Computed values

| Compound | Method | Shortest interfacial contact distance [Å] | Interface dipole potential [eV] |
|---|---|---|---|
| K2PtCl4 (111) covered by Al (100) | r2SCAN+rVV10 | 2.29 | 0.348 |
| BaWO4 (001) covered by Fe3Al (100) | r2SCAN+rVV10 | 1.93 | 1.31 |
| LiZnN (110) covered by Au (110) | r2SCAN+rVV10 | 2.17 | 1.35 |
| MoO3 (100) covered by TiN (100) | r2SCAN+rVV10 | 1.91 | -3.79 |
| P21/m TiS3(001) on Fd-3m Si(100), fit 3 | r2SCAN+rVV10 | 2.08 | 0.589 |
| Fm-3m Pt(100) on I4/mmm Sr3Ti2O7(001), fit 2 | r2SCAN+rVV10 | 2.10 | 3.52 |
| Si3Ge (112) [diamond structure (110)] covered by Mo (110) | r2SCAN+rVV10 | 2.42 | -0.0812 |
| P63/mmc Cr2AlC(10-10) on I-42d ZnSnSb2(110) | r2SCAN+rVV10 | 2.24 | -0.0573 |